Calculated properties

We ran PBEsol on Al2As3Ga2Sb (space group No. 42) ([001]–[010] shear strain: +3.6%) and found that its direction-averaged hole mass mh (harmonic mean) is 0.129 m0, its strain energy is 4.677 meV per atom and its shear stress σs is 1.706 GPa.
When alpha-quartz O2Si (-1% isotropic strain within the (0001) plane) is calculated with LDA (remark: doubtful), the direction-averaged hole mass mh (harmonic mean) is 3.230 m0.